{"compound": "Pd₅In₃ contact to AlGaAs₂(001)", "method": "r2SCAN meta-GGA", "areal energy density of the interface [J/m²]": 0.80}
{"compound": "CoAl(110) on SiC(110) (zinc blende structure)", "method": "r2SCAN+rVV10 with HSE06 band edges", "electron barrier height [eV]": 0.58}
{"compound": "Sc₅Si₃ contact to 4H-SiC(0001̄)", "method": "r2SCAN meta-GGA", "areal energy density of the interface [J/m²]": 1.34}
{"compound": "RuAl(110)–monolayer MoSSe (S side down) interface", "method": "r2SCAN+rVV10 with HSE06 band edges", "remark": "this method failed a lab check: a barrier's change between two contacts, against spectra", "electron barrier height [eV]": 0.662, "hole barrier height [eV]": 1.285}
{"compound": "In0.25Al0.75As0.375Sb0.625/In0.4375Ga0.5625As0.8125Sb0.1875 on InP0.9375Sb0.0625(001)", "method": "HSE06 with spin–orbit coupling", "ΔE_c (In₀.₄₃₇₅Ga₀.₅₆₂₅As₀.₈₁₂₅Sb₀.₁₈₇₅ relative to In₀.₂₅Al₀.₇₅As₀.₃₇₅Sb₀.₆₂₅) [eV]": -0.965, "ΔE_v (In₀.₂₅Al₀.₇₅As₀.₃₇₅Sb₀.₆₂₅ relative to In₀.₄₃₇₅Ga₀.₅₆₂₅As₀.₈₁₂₅Sb₀.₁₈₇₅) [eV]": 0.088, "calculated E_g(In₀.₂₅Al₀.₇₅As₀.₃₇₅Sb₀.₆₂₅) [eV]": 1.364, "calculated E_g(In₀.₄₃₇₅Ga₀.₅₆₂₅As₀.₈₁₂₅Sb₀.₁₈₇₅) [eV]": 0.487}
{"compound": "I-42d AgInS2(110) on I-42d AgInSe2(110), fit 2", "method": "r2SCAN+rVV10 with HSE06 band edges", "remark": "not checked against measurements", "ΔE_v (AgInS₂ relative to AgInSe₂) [eV]": -0.37, "ΔE_c (AgInS₂ relative to AgInSe₂) [eV]": 0.20}
{"compound": "MoP(101̄1)/Ti₆Ge₅(010)", "method": "r2SCAN+rVV10", "work of separation W_sep [J/m²]": 3.52, "shortest nearest-neighbor distance across the interface [angstrom]": 2.35, "contact potential V_c [eV]": 0.62}
{"compound": "film of AlGaAs₂(100) [zincblende (110)] on AlInP₂(112) [zincblende (110)], lattice match 3", "method": "r2SCAN+rVV10 with HSE06 band edges", "remark": "not checked against measurements", "ΔE_v (AlGaAs₂ relative to AlInP₂) [eV]": 0.45, "ΔE_c (AlGaAs₂ relative to AlInP₂) [eV]": 0.01}
{"compound": "crystalline W₃ZrC₄ on an a-ZrO₂ substrate, with 7 O/nm² at the interface", "method": "r2SCAN meta-GGA", "remark": "a learned potential made the glass; this method failed its lab check", "Φ_m,eff [eV]": 4.031}
{"compound": "TiRe contact to AlGaN₂(0001)", "method": "r2SCAN meta-GGA", "areal energy density of the interface [J/m²]": 1.01}
{"compound": "cubic CdS(110)/KPrS₂(101̄4)", "method": "r2SCAN+rVV10", "work of separation W_sep [J/m²]": 0.68, "shortest nearest-neighbor distance across the interface [angstrom]": 2.63, "interface dipole Δ [eV]": 1.77}
{"compound": "TaC contact to InGaP₂(001)", "method": "r2SCAN meta-GGA", "areal energy density of the interface [J/m²]": 0.99}
{"compound": "monolayer GaTe on RuO2(110)", "method": "r2SCAN+rVV10 with HSE06 band edges", "remark": "this method failed a lab check: a barrier's change between two contacts, against spectra", "electron barrier height [eV]": 1.40, "hole barrier height [eV]": 0.723}
{"compound": "Nb₃In contact to CdSe(0001)", "method": "r2SCAN meta-GGA", "areal energy density of the interface [J/m²]": 0.14}
{"compound": "crystalline MoC on an a-HfSiO₄ substrate, with 4.5 O/nm² at the interface", "method": "r2SCAN meta-GGA", "remark": "a learned potential made the glass; this method failed its lab check", "Φ_m,eff [eV]": 4.568}
{"compound": "Pt dopant on the interfacial Ti site of the TiSi(101)/Si(001) contact", "system": "1.69×10¹⁴ per cm²", "method": "HSE06 hybrid DFT", "remark": "another sort of site lies lower; a lone dopant may differ; an idealized interface; the same calculation in r2SCAN failed its lab check", "site energy w.r.t. the main interface site (substitutional, 1st Si atomic layer) [eV]": -1.61, "solute energy relative to the main interface site (substituted for Ti, second atomic layer on the TiSi side) [eV]": 0.00, "energy to move the dopant from the main interface site to the Ti site in the third atomic layer of TiSi [eV]": 0.09, "substitutional impurity energy on the titanium site in the bulk region of TiSi, referenced to the principal interface site [eV]": 0.04}
{"compound": "SnS2 on HfNCl", "method": "r2SCAN+rVV10", "interlayer binding energy [meV/Å^2]": 12.60, "interlayer separation [angstrom]": 3.374, "interface dipole Δ [eV]": 0.056}
{"compound": "Sb substituting for Ge or Si at the Si₀.₅Ge₀.₅/Si(111) heterointerface", "system": "1.95×10¹⁴ per cm²", "method": "r2SCAN meta-GGA", "remark": "the alloy is an ordered stand-in", "substitutional impurity energy on the germanium site in the bulk region of Si₀.₅Ge₀.₅, referenced to the principal interface site [eV]": 0.07}
{"compound": "monolayer α-In2Se3 (tetrahedral In down) on TaC(100)", "method": "r2SCAN+rVV10", "work of separation without relaxation [J/m²]": 0.519, "interface distance d [angstrom]": 3.107, "contact work function [eV]": 3.597, "vacuum level shift on adding the 2D layer [eV]": 1.726}
{"compound": "P2/c YTaO4(001) on P21 HfZrO4(10-2) [ferroelectric hafnia (210)]", "method": "r2SCAN+rVV10 with HSE06 band edges", "ΔE_v (YTaO₄ relative to HfZrO₄) [eV]": -0.47, "ΔE_c (YTaO₄ relative to HfZrO₄) [eV]": -0.55}
{"compound": "BaAg₅(0001)/Ga₂AsP(100) [zincblende (110)]", "method": "r2SCAN+rVV10", "shortest nearest-neighbor distance across the interface [angstrom]": 2.56, "interface dipole Δ [eV]": -2.19}
{"compound": "Ni dopant on the interfacial Pt site of the PtSi(110)/Si(111) contact", "system": "1.3×10¹⁴ per cm²", "method": "HSE06 hybrid DFT", "remark": "an idealized interface; the same calculation in r2SCAN failed its lab check", "electron Schottky barrier height [eV]": 0.57, "SBH for holes [eV]": 0.58}
{"compound": "a-Hf₀.₉Ti₀.₁O₂/SiGe insulator-semiconductor interface", "method": "r2SCAN with hybrid band edges", "remark": "a learned potential made the glass; this method failed its lab check", "ΔE_c (Hf₀.₉Ti₀.₁O₂ relative to SiGe) [eV]": 1.867, "ΔE_v (hole barrier) [eV]": 3.077}
{"compound": "Ta₂B contact to InP(110)", "method": "r2SCAN meta-GGA", "areal energy density of the interface [J/m²]": 1.19}
{"compound": "Al₀.₆₈₇₅In₀.₃₁₂₅N/Ga₀.₇₅Al₀.₂₅N interface, strained to GaN (0001)", "method": "HSE06 with spin–orbit coupling", "ΔE_c (Ga0.75Al0.25N relative to Al0.6875In0.3125N) [eV]": 0.496, "calculated E_g(Al0.6875In0.3125N) [eV]": 2.908, "calculated E_g(Ga0.75Al0.25N) [eV]": 3.683}
{"compound": "ZnCl₂(010)/cubic BN(110)", "method": "r2SCAN+rVV10", "work of separation W_sep [J/m²]": 0.45, "shortest nearest-neighbor distance across the interface [angstrom]": 2.02, "interface dipole Δ [eV]": 0.56}
{"compound": "a-AlNdO₃/4H-SiC insulator-semiconductor interface", "method": "r2SCAN meta-GGA", "remark": "a learned potential made the glass", "insulator density [g/cc]": 5.131, "high-frequency dielectric constant of the insulator": 3.406}
{"compound": "AlN(112̄0)/orthorhombic BiVO₄(010)", "method": "r2SCAN+rVV10", "work of separation W_sep [J/m²]": 2.12, "shortest nearest-neighbor distance across the interface [angstrom]": 1.79, "interface dipole Δ [eV]": -1.08}
{"compound": "F-43m BP(111)B on Pmc21 InGaN2(010) [wurtzite (10-10)]", "method": "r2SCAN+rVV10 with HSE06 band edges", "ΔE_v (BP relative to InGaN₂) [eV]": 0.70, "ΔE_c (BP relative to InGaN₂) [eV]": 1.05}
{"compound": "LuSi contact to Si(110), with Te segregation", "method": "r2SCAN with HSE06 band edges", "remark": "this method failed its lab check", "electron barrier height [eV]": 0.29, "hole barrier height [eV]": 0.83}
{"compound": "BaNbO₃(110)/Ga₂AsP(100) [zincblende (110)]", "method": "r2SCAN+rVV10", "remark": "this method failed a lab check: work of separation", "work of separation W_sep [J/m²]": 1.32}
{"compound": "Au3Ca on amorphous Al2O3", "method": "r2SCAN meta-GGA", "remark": "a learned potential made the glass; this method failed a lab check: effective work function on HfO₂", "Φ_m,eff [eV]": 3.878}